DFT results

According to PBE0-D3(BJ)/SMD//B3LYP-D4 with 12 explicit outer waters, the aqueous equilibrium [Ta(O2)(OH)4(H2O)]⁻ ⇌ [Ta(O2)(OH)5]²⁻ + H⁺ (ligand, in any protonation state: peroxide) (remark: the same calculation in ωB97M-V/SMD missed its lab check; the method's mean absolute error on like measurements is 2.2 log units) has a pKa at 25 °C of 5.1.

At the r2SCAN+rVV10 level, InMe3 adsorbed on a free monolayer of WS2 (coverage 0.72 per nm², intact) shows a shortest bond from adsorbate In to surface S of 3.08 Å.

According to ωB97M-V//ωB97X-D3(BJ), the reaction PH2Br(g) → PH2(g) + Br(g) (remark: not checked against measurements) has a bond dissociation energy at 0 K of 2.71 eV.

At the LAK + Landauer transport level, the Σ3 (112) symmetric tilt grain boundary about the [1-10] axis in CsCl-type RuAl, with Sn substituting for Ru (solute coverage 4.59 atoms/nm²) (remark: the same calculation in r2SCAN missed its lab check on pure metals' clean boundaries; the solute changed the boundary's structure; may not be converged) shows a specific resistance added to the clean boundary's of 1.15 fΩ m², a specific resistance of 1.84 fΩ m², a mean electron reflection probability of 71.5 % and a Landauer conductance per area of 0.3881 ×10¹⁵ S/m².

According to r2SCAN+rVV10//rev-vdW-DF2, the reaction WCl5(g) + 3/2 Si3H8(g) → WSi2(s) + 5/2 SiCl2(g) + 6 H2(g) (remark: this method missed its lab check, putting depositions too far uphill) has an electronic reaction energy of -0.66 eV, a reaction free energy with each gas at 1 bar (200 °C) of -4.20 eV, a reaction free energy with each gas at 1 bar (300 °C) of -4.86 eV and a reaction free energy with each gas at 1 bar (400 °C) of -5.52 eV.

At the PBE0-D3(BJ) level, the gas-phase reaction Y(OAc)3 → Y(OAc)2 + OAc shows a Y-O distance to the leaving ligand in the reactant of 2.282 Å, a total Wiberg-Mayer bond order to the leaving ligand of 0.77, a Bader charge on the leaving ligand in the reactant of -0.77 e and an electronic dissociation energy to unrelaxed fragments of 606 kJ/mol.

According to r2SCAN+rVV10, a top Al atom (originally bonded to 5 F) carrying 2 Me2amd (the surface has 2 F fewer; Me2amd = N,N'-dimethylacetamidinate) on α-AlF3(01-12), five-coordinated site (simulation cell with a 1.92 nm² cross-section parallel to the surface) (remark: a state may be metastable) has a Bader charge of the Al atom of 2.63 e, a total Bader charge of the ligands of -1.56 e, an outward displacement of the Al atom of 1.12 Å, a length of the Al atom's shortest bond to the surface of 1.82 Å and a number of the Al atom's remaining bonds to the surface of 4.

According to ωB97M-V/SMD//B3LYP-D4, HF-assisted hydrolysis of the Si–O bond in the SiO2 cluster model Si(OSiH3)F2-OSiH3 in aqueous solution (1 M etchant, 3 more waters treated explicitly, associative channel) (remark: this method missed its lab check) has an electronic energy of the reactant complex relative to the separated reactants of -31.0 kJ/mol, an electronic energy of the first transition state relative to the separated reactants (Si-O forms) of -22.7 kJ/mol, an electronic energy of the first intermediate relative to the separated reactants (adduct) of -32.7 kJ/mol, an electronic energy of the second transition state relative to the separated reactants (2 H transfers) of -6.0 kJ/mol, an electronic energy of the second intermediate relative to the separated reactants (adduct) of -34.4 kJ/mol and an electronic energy of the third transition state relative to the separated reactants (H transfer) of -12.3 kJ/mol.